We ran PBEsol on Ta2HfN3 [P-6m2, #187] and found that its theoretical band gap is 0.00 eV. We ran r2SCAN on Al3PAsSb [P3m1, #156] and found that its theoretical band gap is 0.88 eV. When La2O2Te [I4/mmm, #139] (on the lattice of Gd2O2Te) is calculated with PBEsol, the theoretical band gap is 1.81 eV. When GeSi3 [P-4m2] (+3% biaxial strain in the (100) plane, other dimensions held) is calculated with B3LYP, the theoretical band gap is 1.57 eV.